[RPBE//rev-vdW-DF2] acac(ads) + H2O(ads) → Hacac(ads) + OH(ads) on Ir(100), Hacac: acetylacetone (enol), acac: acetylacetonate: transition-state energy relative to the separately adsorbed reactants = 0.93 eV
[r²SCAN+rVV10//rev-vdW-DF2] reaction of adsorbed Rh(CH2CHCH2)3 with adsorbed O to give adsorbed Rh(CH2CHCH2)2(CH2CHCH) and adsorbed OH on Rh(211) pre-covered with 7.9 O atoms per nm², surface cell area 1.78 nm² (remark: the same calculation in rev-vdW-DF2 missed its lab check on clean surfaces' barriers; the layer rearranges into a higher form than its reference, and a lower one may exist; the barrier may be far too high, as the path may not begin at the reactant's lowest pose; the slab's lower magnetic state isn't used): transition-state energy relative to the separately adsorbed reactants = 1.40 eV